Calculated properties

AlN (space group P63mc), (10-11) surface, wurtzite structure, 18.9 Å slab, relaxed in the 1×1 cell, cut between atomic planes 0.39 Å apart, with Al outermost on both sides, on one of the slab's two faces, for the Al atom 1.82 Å below the outermost atom / r²SCAN (remark: may depend on the slab's thickness) / outward displacement from the bulk site -0.19 Å / lateral displacement from the bulk site 0.15 Å / Bader charge 2.40 e / shortest Al-N distance 1.825 Å / atomic magnetic moment 0.00 μB
pristine monoclinic ZrO2(-111), F atom (bonded to S, and to Zr of the surface) of intact adsorbed SF6, coverage 0.75 per nm² / r²SCAN ΔSCF on r²SCAN+rVV10 geometries (remark: not checked against measurements) / initial-state part of the F 1s shift (relative to F bonded to S in gaseous SF6) 0.82 eV
Ge dangling bond (backed by two Ge and one Si) with added SH near the interface of SiO2 on relaxed Si0.25Ge0.75(001), 0.5 Å into the Si0.25Ge0.75 from interface 2 / HISS (remark: one site in one model; the site was built around H, so may be tight; a lower structure may be missing; its depth differs with its charge; not checked against measurements) / binding energy (positive if bound) relative to a free SH radical (charge 0 before and after) 2.43 eV / binding energy (positive if bound) relative to a free SH radical (Fermi level at the VBM of Si0.25Ge0.75) 2.43 eV / binding energy (positive if bound) relative to a free SH radical (Fermi level at mid-gap of Si0.25Ge0.75) 2.17 eV / binding energy (positive if bound) relative to a free SH radical (Fermi level at the CBM of Si0.25Ge0.75) 1.62 eV
the aqueous cleavage of the Hf-O bond of Hf(OH)3-OHf(OH)3 (a cluster model of HfO2) by H3PO4, 1 further explicit water, etchant at 1 mol/L, a path on which the metal first binds the new group / PBE0-D3(BJ)/SMD//B3LYP-D4 (remark: this method missed its lab check; includes the metal's uptake of water; the metal may hold too few waters; forms with a further bridge, which can be much lower, were left out) / Gibbs energy of the reactant complex relative to the separated reactants (25 °C) -52.2 kJ/mol / Gibbs energy of the first intermediate relative to the separated reactants (with the bond whole and a new group other than water on the metal, 25 °C) -96.7 kJ/mol / Gibbs energy of the second transition state relative to the separated reactants (H transfer, 25 °C) -79.3 kJ/mol / Gibbs energy of the second intermediate relative to the separated reactants (with the bond whole and a new group other than water on the metal, 25 °C) -92.7 kJ/mol / Gibbs energy of the third transition state relative to the separated reactants (Hf-O forms, 25 °C) -73.9 kJ/mol / Gibbs energy of the third intermediate relative to the separated reactants (with the bond whole and a new group other than water on the metal, 25 °C) -95.2 kJ/mol